Computed values

Task: estimate the r2SCAN result for Zn3Sb2 (C2/m).
Answer: magnetic moment 0.0 μ_B/atom

Task: estimate the r2SCAN result for the (111) surface of ZrSnO4 (P2/c).
Answer: ionization potential (IP) 7.2 eV